First-principles data

With r2SCAN-D4//ωB97X-D3(BJ), we obtain for gaseous MoO(Me-amd)⁻ (triplet, anion of: (N,N'-dimethylacetamidinato)oxomolybdenum) (remark: the singlet is spin-contaminated, so the true gap is probably about twice this; a ground state's spin is unsure) an electronic energy of the singlet relative to the triplet of -0.14 eV.
With ωB97M-V//ωB97X-D3(BJ), we obtain for gaseous MoO(OEt)⁻ (triplet, anion of: ethoxooxomolybdenum) (remark: the singlet is spin-contaminated, so the true gap is probably about twice this) an electronic energy of the singlet relative to the triplet of 0.39 eV.
Calculations on gaseous WSCl⁻ (triplet, anion of: chlorosulfidotungsten) with r2SCAN-D4//ωB97X-D3(BJ) (remark: the singlet is spin-contaminated, so the true gap is probably about twice this; a ground state's spin is unsure) yield an electronic energy of the singlet relative to the triplet of -0.09 eV.
With B2GP-PLYP-D3(BJ)//ωB97X-D3(BJ), we obtain for gaseous TaF(OH)⁺ (triplet, cation of: fluoro(hydroxo)tantalum) (remark: the singlet is spin-contaminated, so the true gap is probably about twice this) an electronic energy of the singlet relative to the triplet of 0.16 eV.